DFT results

tetragonal AlIn₂N₄Sc (space group I4̄, No. 82), (100) surface plane, 12.0 Å film; GGA-PBEsol; valence band maximum below the vacuum level 5.3 eV
hexagonal Au₅Ta (space group P6̄2m, No. 189), (101̄0) surface plane, 8.5 Å film; optB88-vdW; DOS within ~0.2 eV of E_F 0.722 states/eV per atom